Benchmark for spinel FeCr2O4

C44: calculated: vdW-DF2 84.6 GPa; PBE 72.8 GPa; r2SCAN0 97.1 GPa; LDA 63.2 GPa; PBE0 91.1 GPa; optB88-vdW 73.6 GPa; rev-vdW-DF2 70.7 GPa; vdW-DF-cx 68.5 GPa; rVV10 72.7 GPa; r2SCAN 81 GPa; PBEsol 68.1 GPa; MS2 76.5 GPa; r2SCAN+rVV10 79.2 GPa; HSE06 90.9 GPa | expt.: 117 GPa (chromite, spinel, single crystal, 298 K); 116.7 GPa (chromite, single crystal, 298 K)
C11: calculated: vdW-DF3-opt2 250 GPa; PBEsol 261 GPa; BEEF-vdW 209 GPa; r2SCAN 257 GPa; optB86b-vdW 247 GPa; PBE0 258 GPa; AM05 257 GPa; HSE06 258 GPa; r2SCANh 261 GPa; rev-vdW-DF2 248 GPa; PBE 238 GPa; LDA 284 GPa; RPBE 226 GPa; vdW-DF-cx 250 GPa | expt.: 322 GPa (chromite, spinel, single crystal, 298 K); 322.5 GPa (chromite, single crystal, 298 K)
Shear modulus: calculated: BEEF-vdW 60 GPa; r2SCANh 66.8 GPa; HSE06 69.1 GPa; vdW-DF2 58.9 GPa; PBEsol 59.6 GPa; r2SCAN 64.8 GPa; PBE+U 68.1 GPa; HSEsol 68.2 GPa; PBE0 69.2 GPa; revPBE 67.8 GPa; LDA 58.8 GPa; PBE 60.1 GPa; vdW-DF3-opt2 59.6 GPa; AM05 59.4 GPa | expt.: 104.9 GPa (chromite, spinel, single crystal, 298 K)